RPBE-D3(0) on r2SCAN+rVV10 geometries run on one sulfur atom on suspended graphene containing a single carbon vacancy (remark: r2SCAN+rVV10 missed the one such barrier measured; only between two bound sites, not for getting free; partly strain, at r2SCAN+rVV10's lattice constant) finished: barrier to pass through the sheet from where it lands = 2.78 eV
rev-vdW-DF2 on r2SCAN+rVV10 geometries run on single Li atom on suspended graphene with a hexavacancy (one C6 ring missing) whose 6 rim atoms are each saturated with one H (remark: not checked against measurements) finished: barrier to pass through the sheet from where it lands = 1.11 eV
r2SCAN+rVV10 run on Ti single atom on free-standing 1L 1H-MoS2 with an opposite-face S divacancy at minimum separation, at 2% biaxial tensile strain (remark: not checked against measurements) finished: barrier to pass through the sheet from where it lands = 2.78 eV
r2SCAN+rVV10 run on one W atom on free-standing pristine monolayer 1T-TiS2 (remark: not checked against measurements; a trap on the path costs more to leave; assumes that the spin changes freely) finished: barrier to pass through the sheet from where it lands = 0.77 eV
rev-vdW-DF2 on r2SCAN+rVV10 geometries run on single Pd adatom on a free-standing pristine 1H-MoTe2 monolayer (remark: not checked against measurements) finished: barrier to pass through the sheet from where it lands = 0.99 eV
r2SCAN+rVV10 run on one Al atom on free-standing graphene with a trivacancy (remark: not checked against measurements; leaving the opening costs more) finished: barrier to pass through the sheet from where it lands = 0.10 eV
RPBE on r2SCAN+rVV10 geometries run on single Sr atom on free-standing graphene with a four-atom hole made by removing one C and the three atoms bonded to it, whose 6 rim atoms each carry one H (remark: not checked against measurements; leaving the opening costs more) finished: barrier to pass through the sheet from where it lands = 0.98 eV
RPBE on r2SCAN+rVV10 geometries run on single Fe atom on free-standing ML 1H-WS2 with one empty S column (remark: not checked against measurements) finished: barrier to pass through the sheet from where it lands = 3.24 eV